Calculated properties

compound; space group; functional; remark; enthalpy of mixing ΔH_mix from the I4/mmm end members Sc2InN3 and Sc2AlN3 [meV/atom]
Sc4AlInN6; #65; PBE+rVV10L; doubtful: the cell and its end members may not have kept one structure; 21.00